DFT results

Ge on B's site in cubic BAs [F-43m] (charge +1, no free-carrier scattering) was studied in HSE06 (partly with r²SCAN force constants) + T-matrix and Boltzmann transport (remark: the same calculation in r2SCAN missed its lab check on dopants that give free carriers; from a small supercell, whose images affect the defect strongly), where its phononic thermal conductivity at 300 K with 1 × 10¹⁷ defects per cubic centimeter equals 1590 W/m-K, its phonon thermal conductivity at 300 K and a defect density of 1 × 10¹⁸ cm⁻³ equals 1370 W/m-K, its phononic thermal conductivity at 300 K with 1 × 10¹⁹ defects per cubic centimetre equals 683 W/m-K, its phononic thermal conductivity at 300 K with 1 × 10²⁰ defects per cubic centimeter equals 204 W/m-K and its lattice thermal conductivity at 300 K for a defect concentration of 1 × 10²¹ cm⁻³ equals 68.7 W/m-K.
Within hybrid DFT (HSE06), V_O near the a-HfO2/a-InGaZnO4 interface (1.5 Å into the amorphous HfO2 from interface 2, total charge 0, reaction: the O vacancy + H2 → 2 H on its cations) (remark: one path at one site in one model; the reactants have a lower arrangement; not checked against measurements) is found to have an EIS relative to neutral site + H2(g) of 0.80 eV.
Within ωB97X-D3(BJ), gaseous Cu(OMe)⁺ (doublet, cation of: methoxocopper) is found to have a Cu–O separation of 1.878 angstrom.
Within r²SCAN+rVV10, the reaction OH* + Hhfac → hfac* + H2O (Hhfac = hexafluoroacetylacetone (enol)) on methylated amorphous SiO2 (a model of SiOCH), with 2.8 Si-CH3 and 1.4 OH per nm² (1.45 nm² cell) (remark: one patch of a glass that a learned potential made; the slab may have a lower form) is found to have a H–O separation at the saddle point for the bond that forms of 0.96 angstrom, a Si–O separation at the saddle point for the bond that forms of 1.69 angstrom, an O–H separation at the saddle point for the bond that breaks of 3.23 angstrom, a Si–O separation at the saddle point for the bond that breaks of 2.75 angstrom, a lower limit on the imaginary-mode wavenumber at the TS of 36 1/cm and a ZPE correction to ETS (reference: separated reactants) of 0.03 eV.